Calculated properties

Calculations on Ag substituting for Mg (site 2 of 2) in Mg3HgS4 (space group Pmn21) (1 in 12) with PBEsol yield a net spin moment of the cell of 1 μB and a largest spin moment on one atom of 0.200 μB. With HSE12, we obtain for the La4N2O3(010) surface (space group C2/m, monoclinic) (film 5.5 angstroms in thickness) a calculated smallest direct gap of 2.098 eV. With r2SCAN, we obtain for a (001) film of MnNi2 (approximately 11 Å thick, {100} in cubic notation, with cobalt replacing the outermost manganese) a spin polarisation near the Fermi level of -68.46 % and a largest spin moment on one atom of 3.641 μB. Calculations on In-site Sn (site 1 of 3) in Ti6TaIn5 (space group Cmmm, orthorhombic) (dopant: Sn, 10%) with r2SCAN yield a density of states within about 0.4 eV of the Fermi level of 0.892 states/eV per atom. With HISS, we obtain for a neutral Ag-on-P antisite defect in RhAgP2O8 (space group P-1, triclinic) (calculated in a cell of 36 atoms) a net spin moment of the cell of 2 μB and a largest spin moment on one atom of 0.875 μB. With r²SCAN+SOC, we obtain for the YIr2GaSi(100) surface (space group P4/nmm, tetragonal) (film 10.2 angstroms in thickness) a density of states within about 0.2 eV of the Fermi level of 0.605 states/eV per atom. Calculations on the In2Al(001) surface (space group C2/c, monoclinic) (film 8.9 angstroms in thickness) with HISS (remark: doubtful) yield a density of states within about 0.2 eV of the Fermi level of 0.348 states/eV per atom. With optB86b-vdW, we obtain for Sc2RhGa8 (space group Cmmm, orthorhombic) a density of states within about 0.4 eV of the Fermi level of 0.335 states/eV per atom. Calculations on Ba2GaSe (space group P21/m) with SevenNet-l3i5 (machine-learned potential) yield a volume of 39 Å³/atom. With r2SCAN, we obtain for neutral interstitial H in NbCuAl (space group I4mm, tetragonal) (27 atoms per supercell, pure elements as reference) a formation energy of 0.0 eV. With SevenNet-0 (machine-learned potential), we obtain for CoIrGe2 (space group P21, monoclinic) a volume of 14 Å³/atom. With PBEsol, we obtain for the neutral N vacancy in MgZr2N (space group R3m, rhombohedral) (28 atoms per supercell, pure elements as reference) a formation energy of 4.4 eV. Calculations on the neutral Mo vacancy in Ti2MoAl (space group P4/mmm, tetragonal) (32 atoms per supercell, pure elements as reference) with HSE06 (remark: doubtful: it includes the strain energy of another functional's geometry) yield a formation energy of 2.8 eV. With HSE06, we obtain for RbIrTe2 (space group R-3m, rhombohedral) an electron effective mass of 0.24 m_e. Calculations on Se-site Ru (site 2 of 2) in gamma-gallium monoselenide (1 out of 14) with SevenNet-l3i5 (machine-learned potential) (remark: doubtful: it includes the strain energy of another functional's geometry) yield a substitution energy of 4.1 eV. Calculations on the Al8Si(101) surface (space group I4/mmm, tetragonal) (film 7.2 angstroms in thickness) with HSE12 (remark: doubtful: it includes the strain energy of another functional's geometry) yield a surface energy of 1.0 J/m2. With HSE12s, we obtain for the rubidium aluminate(110) surface (space group I-42d, tetragonal) (film 11.9 angstroms in thickness) a calculated smallest direct gap of 4.566 eV. Calculations on Au2Ag7 (space group P-31m, trigonal) with HSE06 yield a volume of 18 Å³/atom. Calculations on a neutral Zr-on-Pt antisite (next to 8 Mg and 4 Pt) in Mg2ZrPt3 (space group P4/mmm) (24-atom cell, from the pure elements) with MS-B86bl (remark: doubtful: it includes the strain energy of another functional's geometry) yield a formation energy of 2.9 eV. Calculations on O substituting for F in CuRhF6 (space group P-31c) (2.78% O) with HSE06 (remark: doubtful: the cell isn't fully relaxed) yield a calculated widest gap near the Fermi level of 1.044 eV, a calculated gap between filled and empty levels of 1.044 eV, a net spin moment of the cell of 13 μB and a largest spin moment on one atom of 1.226 μB. With BEEF-vdW, we obtain for Cs2VF6 (space group Fm-3m, cubic) a largest spin moment on one atom of 0.967 μB. With r2SCAN, we obtain for Si-site Ga (5-fold site) in La2AuCu4Si3 (space group C222, orthorhombic) (1 out of 9) a substitution energy of 0.3 eV. With HSE06, we obtain for Ca2V2O7 (space group C2/m) a lattice constant a of 7.232 Å, a lattice constant b of 9.303 Å, a lattice constant c of 4.952 Å, a density of 3.003 g/cm³, a mean distance to the nearest neighbour of 1.806 Å and a β of the conventional cell of 102.5 °. Calculations on the Au5Ag2Al(100) surface (space group Pbam, orthorhombic) (film 11.2 angstroms in thickness) with r2SCAN (remark: doubtful) yield a density of states within about 0.2 eV of the Fermi level of 0.255 states/eV per atom. With mBEEF, we obtain for the TaCuZn2(110) surface (space group P4mm, tetragonal) (film 7.9 angstroms in thickness) (remark: doubtful: it includes the strain energy of another functional's geometry) a surface energy of 1.8 J/m2. With r2SCAN, we obtain for the TiTaC(11-20) surface (space group P3m1, trigonal) (film 7.6 angstroms in thickness) a density of states within about 0.2 eV of the Fermi level of 0.655 states/eV per atom. Calculations on Sc-site Re in perovskite yttrium orthoscandate (1 out of 8) with N12 yield a net spin moment of the cell of 2 μB and a largest spin moment on one atom of 1.453 μB. Calculations on a (110) film of Nb2IrPd (approx. thickness 8 Å, Ti instead of the outermost Nb) with vdW-DF2 yield a density of states within about 0.2 eV of the Fermi level of 0.827 states/eV per atom. With HISS, we obtain for Cd7ZnSeTe7 (space group Cm, monoclinic) a calculated widest gap near the Fermi level of 1.593 eV and a calculated gap between filled and empty levels of 1.593 eV. Calculations on Zr4Ti3Mn5V4 (space group I4mm, tetragonal) with PBEsol yield a formation energy of 0.0 eV/atom. With PBEsol, we obtain for the Cu3Sn(11-20) surface (space group P63/mmc, hexagonal) (film 13.7 angstroms in thickness) a density of states within about 0.2 eV of the Fermi level of 0.338 states/eV per atom. With HSE06, we obtain for the (10-10) surface of Nb (space group P63/mmc) (9.4 Å film) a calculated band gap of 0.0 eV. In the lab, bulk Nb (phase not stated) shows a band gap of 0 eV (a metal, no gap).